DFT results

t-zirconium dioxide, Se replacing O (Se$_{O}$), under the most favourable growth conditions for the dopant, Δμ_Se = -1.51 eV and Δμ_O = -4.72 eV relative to the elemental phases; r2SCAN with HSE06 band edges (remark: not checked against measurements); formation energy (charge +4, Fermi level at VBM) -5.49 eV; formation energy (charge +3, Fermi level at VBM) -3.05 eV; formation energy (charge +2, Fermi level at VBM) -1.48 eV; formation energy (charge +1, Fermi level at VBM) 2.10 eV; formation energy (charge 0, Fermi level at VBM) 3.92 eV; formation energy (charge -1, Fermi level at VBM) 9.18 eV
aminated monoclinic HfO$_2$(001) with bridging NH$_2$ and OH densities of 3.8 and 3.8 nm⁻², etch step *Hf + *OH + HCl(g) + H2O(g) → *Hf-Cl + H2O(g) + H2O(g) (HCl turning OH into H2O, with H2O as the proton's relay), 1.06 nm² slab cell; r2SCAN+rVV10 (remark: the surface is metastable, as it has a lower form); O–Hf distance at the saddle point, longer of two bonds broken by the reaction 2.22 Å; lower bound on the imaginary frequency of the first-order saddle point 110 cm-1
α-cristobalite SiO$_2$ (101) with silanol number α$_{OH}$ = 4.9 nm⁻² (single silanols), C atom (in C2H2; bonded to H and C, and to O of the surface) of reacted C2H2 (turned into C2H3O (with OH from the slab, on Si)), adsorbed at a surface density of 0.61 × 10¹⁴ per cm²; r2SCAN ΔSCF on r2SCAN+rVV10 geometries (remark: not checked against measurements; other products may be lower); ΔE$_B$(C 1s) relative to gas-phase C$_2$H$_2$ (C bonded to H and C) 0.82 eV; initial-state part of the C 1s shift (relative to C bonded to H and C in gaseous C2H2) 2.32 eV; final-state (screening) part of the C 1s shift (relative to C bonded to H and C in gaseous C2H2) -1.50 eV
β-Si3N4(0001) with 6.0 F and 6.0 NH per nm², after adsorbing 1.3 HF per nm², removal of one surface atom as SiF4(g), 1.50 nm² cell; HSE06//r2SCAN+rVV10 (remark: not checked against measurements; a rebuilt layer, which a real surface needn't reach; an upper bound); E$_{rem}$, lowest value among the sites found, any ligands sourced from the surface 3.99 eV
aqueous Si(OH)3-SiH2BH3⁻, reactant state, dash marks the bond to be attacked; ωB97M-V/SMD//B3LYP-D4 (remark: continuum solvation is poor at so high a charge); Wiberg bond order between the central Si and the leaving Si 0.91; q$_{IAO}$(central Si) 1.52 e; leaving-silicon IAO charge 0.23 e; HOMO level -8.521 eV; ε$_{LUMO}$ (orbital may be diffuse) 0.820 eV
substitutional nitrogen impurity (N_O) in amorphous Ga$_2$O$_3$, Ga–O bond distances of 1.82, 1.84 and 1.89 Å at this oxygen site before the defect is introduced; HSE06 (remark: a learned potential made the glass; not checked against measurements, and a related check on crystals missed; one site in one model); E(+1/-1) - E$_{VBM}$ 2.23 eV
gaseous Fe(acac)⁺, cation of: (acetylacetonato)iron; ωB97M-V//ωB97X-D3(BJ); GS spin multiplicity 5
fluorinated α-Al2O3(0001), with 15.3 F per nm², ligand transfer F* + BBr3 → Br* + BFBr2, which hands Br to a top Al atom (originally bonded to 3 O and 3 F), 1.37 nm² cell; ωB97M-V//r2SCAN+rVV10 (remark: not checked against measurements); adsorption energy before reaction (negative if bound) -0.37 eV; ΔE (separated reactants → separated products, most stable surface structure found) 0.62 eV
gaseous HfF4(thf), thf: tetrahydrofuran; PBE0-D3(BJ); d(Hf-F), centre to ligand 1.912 Å; d(Hf-O), centre to ligand 2.298 Å; partial charge on the central Hf from IAO population analysis 1.91 e; net Bader charge on the Hf center 2.83 e
nitrided SiO2 on Si(001), Si dangling bond (backed by three Si, a model of the Pb1 centre) with added H near the interface, 0.6 Å into the Si from interface 2; HISS (remark: one site in one model; shallow levels aren't counted; a lower structure may be missing); q for all E$_F$ within the Si band gap 0.00 e
C11b MoSi$_2$ (112)[1$\bar{1}$0] symmetric tilt GB with Al on Mo sites, 1.22 solutes per nm² of boundary; LAK + Landauer transport (remark: the same calculation in r2SCAN missed its lab check on pure metals' clean boundaries; may not be converged; sensitive to the cell, as the crystal has few channels); solute-induced increase in specific grain boundary resistance -5.8 fΩ m²; RA product 10.6 fΩ m²; average electron reflection coefficient 55.2 %; ballistic Landauer conductance per unit area 0.05217 ×10¹⁵ S/m²
elementary step B2_ads → 2 B_ads at the Si-terminated TaSi$_2$(10$\bar{1}$2) surface; RPBE//rev-vdW-DF2 (remark: not checked against measurements); Δ$_r$E for separately adsorbed species -0.38 eV
gas-phase reaction Te(OEt)2 → Te(OH)(OEt) + C2H4; transition-state theory on ωB97M(2)//PBE0-D3(BJ) (remark: not checked against measurements); log10 k$_{uni}$ (s⁻¹) in the high-pressure limit at 200 °C -13.3; log10 k$_{uni}$ (s⁻¹) in the high-pressure limit at 300 °C -8.4; log10 k$_{uni}$ (s⁻¹) in the high-pressure limit at 400 °C -5.0
platinum (Pt) (Fm$\bar{3}$m, cubic), unsupported nanowire of diameter 1.26 nm with its axis along [110], made, 23 atoms per unit cell; r2SCAN on rescaled PBEsol geometries (remark: not checked against measurements); energy ΔE above the bulk crystalline phase (T = 0 K) 0.569 eV per atom; energy relative to bulk, normalised to the nominal surface area (T = 0 K) 1.88 J m⁻²
vacant O site near the boundary between non-crystalline HfO$_2$ and non-crystalline InGaZnO$_4$, distance from interface 1 into the amorphous InGaZnO$_4$: 6.3 Å; r²SCAN (remark: one site in one model; one charge is only metastable; the glass itself may hold the carrier; a nearby site is lower; a lower state of another sort isn't counted; includes a wider rearrangement of the stack; a lower structure may be missing; the same calculation in HSE06 missed its lab check); +2/0 trap level above the valence band edge of amorphous InGaZnO$_4$ 1.52 eV
the reaction Ti(C6H6)2(g) + 2 SiH3N(CH3)2(g) → TiSi2(s) + 2 C6H6(g) + 2 CH3NCH2(g) + 4 H2(g); ωB97M-V with measured sublimation enthalpies and rev-vdW-DF2's formation energy of the solid (remark: this method missed its lab check); enthalpy change of the reaction at 298 K 0.04 eV